First-principles data

LAK on r²SCAN geometries run on amorphous InGaZnO4 of low density (4.75 g/cm³), In atom (bonded to 6 O; 3.32 Å from the defect) at interstitial H (charge -1; as H on metal; nearest metals In at 1.9 Å, Zn at 1.9 Å, In at 2.3 Å, Ga at 3.1 Å and In at 3.3 Å) (remark: such values missed their lab check, which had only other elements; a learned potential made the glass; usually not the lowest form at this charge; includes a lasting rearrangement of the glass) finished: quadrupole coupling C_Q of ¹¹⁵In = -134 MHz